First-principles data

At the r²SCAN+rVV10 level, CsZnBi (space group P-6m2) shows a total magnetic moment per atom of 0.0 Bohr magnetons per atom. At the r²SCAN level, Hf15PdSi16 (space group Cm) shows a total magnetic moment per atom of 0.0 Bohr magnetons per atom. According to r²SCAN+U, Sr8Mn3N8 (space group C2/m) (remark: the magnetic order is undecided) has a total magnetic moment per atom of 0.1 Bohr magnetons per atom. According to r²SCAN, Tl5CeS4 (space group C2/m) has a total magnetic moment per atom of 0.0 Bohr magnetons per atom. According to r²SCAN+U, Mg7Ni16GaO32 (space group I-42m) (remark: the magnetic order is undecided) has a total magnetic moment per atom of 0.3 Bohr magnetons per atom. At the r²SCAN+rVV10 level, tetrathallium mercury hexaiodide (Tl4HgI6) (space group P4/mnc) shows a total magnetic moment per atom of 0.0 Bohr magnetons per atom. According to r²SCAN, In3AsO7 (space group P21/m) has a total magnetic moment per atom of 0.0 Bohr magnetons per atom. According to r²SCAN, strontium peroxide (SrO2) (space group I4/mmm) has a total magnetic moment per atom of 0.0 Bohr magnetons per atom. According to LDA, Cu7Ag2 (space group I4/mmm) has a total magnetic moment per atom of 0.0 Bohr magnetons per atom. According to r²SCAN, Sc4Sb3Te (space group Cmmm) has a total magnetic moment per atom of 0.0 Bohr magnetons per atom. According to r²SCAN+rVV10, hexagonal close-packed osmium has a total magnetic moment per atom of 0.0 Bohr magnetons per atom. At the r²SCAN+rVV10 level, WSb2O6 (space group C2/m) shows a total magnetic moment per atom of 0.0 Bohr magnetons per atom. According to r²SCAN, CaRhSi3 (space group I4mm) has a total magnetic moment per atom of 0.0 Bohr magnetons per atom. At the r²SCAN+rVV10 level, orthorhombic BTO shows a total magnetic moment per atom of 0.0 Bohr magnetons per atom. At the r²SCAN+rVV10 level, In16As15N (space group I-43m) shows a total magnetic moment per atom of 0.0 Bohr magnetons per atom. According to r²SCAN+rVV10, Co2Nb4S13 (space group C2/m) has a total magnetic moment per atom of 0.0 Bohr magnetons per atom. At the HSE level, ZnGa3ON3 (space group P1) shows a total magnetic moment per atom of 0.0 Bohr magnetons per atom. At the r²SCAN level, NiVTe2 (space group P-3m1) shows a total magnetic moment per atom of 0.0 Bohr magnetons per atom. At the r²SCANh level, HoGa31O48 (space group P1) (remark: 4f moments left out) shows a total magnetic moment per atom of 0.0 Bohr magnetons per atom. According to r²SCAN, Ta7Mo5 (space group P4/mmm) has a total magnetic moment per atom of 0.0 Bohr magnetons per atom. According to r²SCAN, MnCu8 (space group I4/mmm) has a total magnetic moment per atom of 0.0 Bohr magnetons per atom. At the r²SCAN level, PtAg5 (space group C2/m) shows a total magnetic moment per atom of 0.0 Bohr magnetons per atom. At the r²SCAN level, Cs24LaPr7Sb16O48 (space group P-3m1) (remark: 4f moments left out) shows a total magnetic moment per atom of 0.0 Bohr magnetons per atom. According to r²SCAN, palladium metaarsenate (PdAs2O6) (space group P-31m) has a total magnetic moment per atom of 0.0 Bohr magnetons per atom.